Simulation summary

compound & space group & system & functional & remark & result \\
\hline
amorphous GaZnO_x (Ga/Zn = 1/5) & - & Zn atom (neighbours O at 1.90, 1.96, 1.96 and 2.01 Å; nearest metal Zn at 2.59 Å; 3.76 Å from the defect) at an O vacancy (charge +2; the missing O was bonded to 1 Ga and 2 Zn; nearest metals Ga at 2.4 Å, Zn at 2.7 Å, Zn at 2.7 Å, Zn at 2.7 Å and Zn at 2.8 Å) & LAK ΔSCF on r2SCAN geometries & not checked against measurements; a learned potential made the glass; without the cell's charged background, about 0.2 eV higher per unit of positive charge & zinc 2p core-level binding energy minus its mean value in the film without defects 0.30 eV \\
near-interface Si vacancy in a pseudomorphic Si$_{0.5}$Ge$_{0.5}$/Si(001) heterostructure & - & d = 7.5 Å into Si from interface 1, 4 bonded Si neighbours & HSE & one site in one model; this method missed its lab check & Fermi energy relative to the Si VBM at which charge states -1 and -2 are equally stable 0.88 eV; E$_C$ − E$_t$ (-1/-2, Si) 0.25 eV \\
NbAl3 & I4/mmm & dissolved Ge, rich limits set by the pure elements or spontaneous vacancies, ignoring other compounds & optB86b-vdW on r2SCAN geometries & the same calculation in r2SCAN missed its lab check & activation energy for Al-vacancy-mediated diffusion at equilibrium under Nb-rich conditions, referenced to the most stable site 2.26 eV; activation energy for Al-vacancy-mediated diffusion at equilibrium under Al-rich conditions, referenced to the most stable site 2.82 eV \\
C on N's site with added H near the interface of Al2O3 on GaN(0001) & - & in the GaN, 1.5 Å away from interface 1 with Al$_2$O$_3$, gallium face (0001) & HSE & one site in one model; its depth differs with its charge; this method missed its lab check & Fermi contact term of the C$\bar{1}$3 hyperfine interaction on the highest-spin-density atom, charge state +1 36.1 MHz \\
O vacancy with added H near the interface of SiO$_2$ on Si$_{0.75}$Ge$_{0.25}$(001) strained to Si & - & 0.4 Å into the a-SiO$_2$ from interface 1 & HISS & one site in one model; not checked against measurements & binding energy of H relative to a free H atom (positive if bound), charge state +1 before and after binding 4.58 eV; E$_{bind}$(H) (relative to the isolated atom, ε$_F$ at the VBM of Si$_{0.75}$Ge$_{0.25}$, positive if exothermic) 1.98 eV \\
bulk GaSb (F-43m) in which 1.56% of the antimony sites are occupied by tellurium (impurity density 2.7×10²⁰ cm⁻³) & - & periodically repeated neutral impurity, at the pure host's r2SCAN+rVV10 lattice constants, SOC not included & r²SCAN & not checked against measurements & free electrons per dopant 1 \\
oxidative addition reaction RuCl₂(CO)₂ + N₂H₄ → Ru(NH₂)₂Cl₂(CO)₂ in the gas phase & - & - & r2SCAN-D4//ωB97X-D3(BJ) & the same calculation in ωB97M-V missed its lab check on activation energies; spin-contaminated & TS enthalpy at 298 K relative to separated reactants (singlet pathway, step 2 of 2) -1.2 kJ/mol \\
non-crystalline SiCN hydrogenated to 21 at.% H (cell formula Si$_{46}$N$_{32}$C$_{26}$H$_{28}$) & - & reaction Si-C + H2 → Si-H + H-C of one molecule with one Si-C bond, at one 2.03 Å bond picked for a low transition state, with the attacked Si bonded to 2 N and 2 C, and the leaving C to 4 Si at angles of 112°, 121° and 131° to the bond, with the molecule beside it, before it reacts & r2SCAN+rVV10 & the glass is a bond-switching model & distance of the departing carbon atom from the attacked silicon atom 2.03 Å; distance from the molecule-derived attacking H to the attacked Si site 3.35 Å; distance d(H–H) between the molecule's attacking atom and the atom being transferred 0.75 Å; C···H distance (leaving atom to transferred atom) 2.79 Å \\
bare (100) surface of TiN & - & ordered monolayer of the sulfonic acid C18H38O3S (R-SO3H → RSO3* + ½ H2, R = octadecyl) & rev-vdW-DF2 & not checked against measurements; a small difference, which magnifies errors & reaction energy ΔE$_r$ per molecule inserted into the monolayer (from 3.20 to 3.74 molecules/nm², negative if downhill) -3.3 eV; reaction energy ΔE$_r$ per molecule inserted into the monolayer (from 3.74 to 4.48 molecules/nm², negative if downhill) -4.8 eV \\
rutile TiO2 & P42/mnm & Mo on Ti's site, charge 0, spin 1, about C2h symmetry, nucleus: O with 3 Ti at 1.94 to 1.97 Å, 5.44 Å from the atom with the most spin, mean of 2 alike & r2SCAN on HSE06 geometries & - & ¹⁷O nuclear quadrupole coupling e²Qq/h 1.31 MHz; Voronoi spin population of the atom 0.000 electrons \\
clean (110) surface of RuO$_2$ & - & etch step *Ru + *OH + HF(g) → *Ru-F + H2O(g) (HF turning OH into H2O; once the site has reacted with 1 HF), cell area 1.18 nm² & RPBE//r2SCAN+rVV10 & not checked against measurements; a better way to the gas may need less; its electronic state is in doubt; r2SCAN+rVV10's magnetism here may be an artefact & E$_{des}$(product) 1.42 eV \\
subsurface O_i in ZrSi$_2$(021) (Si termination) & - & axes c < a < b, the most weakly bound atom of an adsorbed layer of 4.9 O atoms/nm² (3 per cell), with the others left on the surface, most stable site up to 2.58 Å deep & rev-vdW-DF2 & - & perpendicular height of oxygen measured from the outermost atoms of the clean surface -2.77 Å; distance between O and the closest Si atom 1.67 Å; distance between O and the closest Zr atom 2.16 Å; shortest distance from this oxygen atom to another oxygen atom of the layer 3.79 Å; atoms-in-molecules (AIM) charge of oxygen -1.51 e \\